When the (110) surface of Ni2RuZnGa2 (space group P4/mmm) is calculated with RPBE, the adsorption energy of H by RPBE is -0.51 eV, the adsorption energy of CH3 by RPBE is 0.89 eV and the adsorption energy of H less that of CH3 by RPBE is -1.40 eV.

When the orthorhombic FeSb (1 1 1) surface (space group Cmcm) is calculated with RPBE, the adsorption energy of H by RPBE is 0.17 eV, the adsorption energy of O by RPBE is 0.94 eV and the adsorption energy of H less that of O by RPBE is -0.76 eV.